Compound; Space group; System; Method; Remark; Result
tetragonal polymorph of ZrO2 (P42/nmc) with 3.12% of its cation sites taken by Ba and 6.25% by Ta; -; no applied stress, one SQS realization with cell contents Zr29Ta2BaO64; r2SCAN+rVV10; -; "mean q_B(Ta) 3.00 e; mean q_B(Zr) 2.69 e; mean q_B(Ba) 1.54 e; mean q_B(O) -1.34 e"
cation–anion co-doped tetragonal ZrO2 (P42/nmc) with Ta on 12.5% of cation sites and N on 6.25% of anion sites; -; no applied stress, one SQS realization with cell contents Zr28Ta4O60N4; r2SCAN+rVV10; -; "mean q_B(Ta) 2.89 e; mean q_B(Zr) 2.69 e; mean q_B(O) -1.34 e; mean q_B(N) -1.63 e"
Hf0.5Zr0.5O2 in the monoclinic P21/c phase, Ta substituting on 6.25% of cation sites and N on 3.12% of anion sites; -; no applied stress, one SQS realization with cell contents Hf15Zr15Ta2O62N2; r2SCAN+rVV10; -; "mean q_B(Ta) 2.95 e; mean q_B(Hf) 2.72 e; mean q_B(Zr) 2.67 e; mean q_B(O) -1.35 e; mean q_B(N) -1.67 e"
Ta2AlC; No. 194; -; r2SCAN; -; "average Bader atomic charge, Ta 0.97 e; average Bader atomic charge, Al -0.05 e; average Bader atomic charge, C -1.90 e"
cation–anion co-doped tetragonal HfO2 (P42/nmc) with Ta on 6.25% of cation sites and N on 3.12% of anion sites; -; no applied stress, one SQS realization with cell contents Hf30Ta2O62N2; r2SCAN+rVV10; the tetragonal cell is distorted, and is tetragonal only on average; "mean q_B(Ta) 2.93 e; mean q_B(Hf) 2.73 e; mean q_B(O) -1.36 e; mean q_B(N) -1.67 e"
HfO2 in the monoclinic P21/c phase, Ta substituting on 12.5% of cation sites and N on 6.25% of anion sites; -; no applied stress, one SQS realization with cell contents Hf28Ta4O60N4; r2SCAN+rVV10; -; "mean q_B(Ta) 2.93 e; mean q_B(Hf) 2.71 e; mean q_B(O) -1.35 e; mean q_B(N) -1.66 e"
non-polar orthorhombic (Pbcn) Hf0.5Zr0.5O2 with Ta on 3.12% of the cation sites and N on 1.56% of the anion sites; -; stress-free, one quasi-random Zr16Hf15TaO63N cell; r2SCAN+rVV10; -; "mean q_B(Ta) 2.92 e; mean q_B(Hf) 2.74 e; mean q_B(Zr) 2.70 e; mean q_B(O) -1.36 e; mean q_B(N) -1.62 e"
calcium and tantalum co-doped ZrO2, antipolar orthorhombic phase (Pbca), at 3.12% and 6.25% of cation sites, respectively; -; no applied stress, one SQS realization with cell contents Zr29Ta2CaO64; r2SCAN+rVV10; -; "mean q_B(Ta) 3.04 e; mean q_B(Zr) 2.69 e; mean q_B(Ca) 1.58 e; mean q_B(O) -1.34 e"